Benchmark for Nb2O5 (P2/m)

### Highest zone-center phonon (calculated without LO-TO splitting)
| source | value | notes |
|---|---|---|
| GGA-PBEsol | 806.6 cm⁻¹ | calculated |
| lab | 995 cm⁻¹ | H, 298 K |